HfO2:La,V (3.12 and 3.12 cat%, respectively) in the monoclinic P21/c phase, zero stress, one Hf30LaVO64 special quasirandom structure (SQS) | r2SCAN+rVV10 | effective CN of La: 6.7 | mean La bond length: 2.344 angstrom | effective CN of Hf: 6.7 | mean Hf bond length: 2.127 angstrom | effective CN of V: 4.2 | mean V bond length: 1.851 angstrom
polar o-ZrO2 with 12.5% of the cations replaced by La and 3.12% of the O sites left vacant as compensation, epitaxial constraint: polar phase (001), biaxial strain 0%, orientation of lowest energy for this phase, 1 SQS, Zr28La4O62 | r2SCAN+rVV10 (remark: the best-oriented polar phase is strongly distorted) | effective CN of La: 7.4 | mean La bond length: 2.430 angstrom | effective CN of Zr: 6.5 | mean Zr bond length: 2.146 angstrom | effective CN of O: 3.3 | mean O bond length: 2.162 angstrom
Hf0.5Zr0.5O2:La,P (9.38 and 9.38 cat%, respectively) in the monoclinic P21/c phase, zero stress, one Hf13Zr13La3P3O64 special quasirandom structure (SQS) | r2SCAN+rVV10 | effective CN of La: 6.0 | mean La bond length: 2.344 angstrom | effective CN of Hf: 6.1 | mean Hf bond length: 2.112 angstrom | effective CN of Zr: 6.2 | mean Zr bond length: 2.132 angstrom
antipolar Pbca phase of Hf0.5Zr0.5O2 with La substituted on 12.5% of the cation sites and 3.12% of the O sites vacant for charge compensation, epitaxial constraint: polar phase (111), biaxial strain -2%, orientation of lowest energy for this phase, 1 SQS, Hf14Zr14La4O62 | r2SCAN+rVV10 | effective CN of La: 6.9 | mean La bond length: 2.410 angstrom | effective CN of Hf: 6.6 | mean Hf bond length: 2.118 angstrom | effective CN of Zr: 6.5 | mean Zr bond length: 2.129 angstrom
polar o-ZrO2 with 6.25% of the cations replaced by La and 1.56% of the O sites left vacant as compensation, epitaxial constraint: polar phase (001), biaxial strain -3%, orientation of lowest energy for this phase, 1 SQS, Zr30La2O63 | r2SCAN+rVV10 | effective CN of La: 6.4 | mean La bond length: 2.387 angstrom | effective CN of Zr: 6.6 | mean Zr bond length: 2.136 angstrom | effective CN of O: 3.3 | mean O bond length: 2.139 angstrom